Simulation summary

Measurements on K2SnCl6 (Fm-3m) find a formation enthalpy of -1518 kJ/mol (single crystal, 298 K). At the r2SCAN+rVV10 level, cubic K2SnCl6 shows a formation energy per atom of -1.8 eV per atom.
At the r2SCAN+rVV10 level, Ca2PI (space group R-3m) shows a ρ_calc of 3.38 g/cm³ and a cohesive energy (E_coh) of 4.00 eV per atom.
According to r2SCAN+rVV10, Sr2SbI (space group R-3m) has a G of 15.9 GPa and a Young's modulus E of 40 GPa.
According to r2SCAN, inverse Heusler Mn2CoSi has a G of 116 GPa and a Young's modulus E of 283 GPa.
At the r2SCAN level, ScInS2 (space group R-3m, rhombohedral) shows an ε∞ (r2SCAN) of 9.79.
According to r2SCAN, Ti2Rh5Al (space group Pbam, orthorhombic) has a formation energy per atom of -0.9 eV per atom.
At the r2SCAN+rVV10 level, LuInSe2 (space group R-3m, rhombohedral) shows an average volume per atom of 27 Å3/atom.
At the r2SCAN+rVV10 level, Ca2BiBr (space group R-3m, rhombohedral) shows a B0 of 28 GPa.